## trigonal HfTaNb(112̄0) surface (P3m1), 4.7 Å film
PBEsol results
density of states within about 0.2 eV of the Fermi energy: 1.376 states/eV per atom

## orthorhombic HfV₂P(100) surface (Cmcm), 5.0 Å film
PBEsol results
density of states within about 0.2 eV of the Fermi energy: 1.132 states/eV per atom

## orthorhombic AgCuIn₂Bi₂ (F222)
LDA results
density of states within about 0.2 eV of the Fermi energy: 0.392 states/eV per atom

## SrNi2P2 (I4/mmm), (100) surface, 7.8 Å film
HSE06 results
density of states within about 0.2 eV of the Fermi energy: 0.398 states/eV per atom